First-principles data

r2SCAN+rVV10 predicts that NaPbYBr6 [P-31c] has a mean Bader atomic volume of sodium of 9.2 Å3, a mean Bader atomic volume of lead of 25.6 Å3, a mean Bader atomic volume of yttrium of 14.8 Å3 and a mean Bader atomic volume of bromine of 40.4 Å3. r²SCAN predicts that HfIrGa [Pnma] has a mean Bader atomic volume of hafnium of 13.4 Å3, a mean Bader atomic volume of iridium of 23.9 Å3 and a mean Bader atomic volume of gallium of 13.5 Å3. r²SCAN gives YbRh2Ge2 [I4/mmm] a mean Bader atomic volume of ytterbium of 16.0 Å3, a mean Bader atomic volume of rhodium of 18.7 Å3 and a mean Bader atomic volume of germanium of 17.0 Å3. r²SCAN predicts that γ2-Mn5Al8 has a mean Bader atomic volume of manganese of 16.0 Å3 and a mean Bader atomic volume of aluminum of 13.5 Å3. r2SCAN+rVV10 predicts that C11H8IN3O2 [P-1] has a mean Bader atomic volume of carbon of 10.1 Å3, a mean Bader atomic volume of hydrogen of 5.2 Å3, a mean Bader atomic volume of oxygen of 16.8 Å3, a mean Bader atomic volume of nitrogen of 16.4 Å3 and a mean Bader atomic volume of iodine of 44.7 Å3. r2SCAN+rVV10 gives PaO2I [Cmcm] a mean Bader atomic volume of protactinium of 16.7 Å3, a mean Bader atomic volume of oxygen of 15.2 Å3 and a mean Bader atomic volume of iodine of 47.2 Å3. r²SCAN gives Zn4O(AsO4)2 [P21/c] a mean Bader atomic volume of zinc of 10.1 Å3, a mean Bader atomic volume of arsenic of 7.3 Å3 and a mean Bader atomic volume of oxygen of 13.8 Å3. r²SCAN gives Pd5Sb2 [C2/m] a mean Bader atomic volume of palladium of 16.7 Å3 and a mean Bader atomic volume of antimony of 17.7 Å3. r²SCAN predicts that La6MgCu [I4/mmm] has a mean Bader atomic volume of lanthanum of 34.9 Å3, a mean Bader atomic volume of magnesium of 25.7 Å3 and a mean Bader atomic volume of copper of 30.5 Å3. r2SCAN+rVV10 predicts that Na2Li2SrBi2 [R-3m] has a mean Bader atomic volume of sodium of 11.4 Å3, a mean Bader atomic volume of lithium of 4.5 Å3, a mean Bader atomic volume of strontium of 22.2 Å3 and a mean Bader atomic volume of bismuth of 69.9 Å3. r²SCAN gives MoRh5In4 [P4/mmm] a mean Bader atomic volume of molybdenum of 14.2 Å3, a mean Bader atomic volume of rhodium of 17.4 Å3 and a mean Bader atomic volume of indium of 14.8 Å3. r2SCAN+rVV10 predicts that Ba2MnS4 [Pnma] has a mean Bader atomic volume of barium of 26.2 Å3, a mean Bader atomic volume of manganese of 10.8 Å3 and a mean Bader atomic volume of sulfur of 29.0 Å3.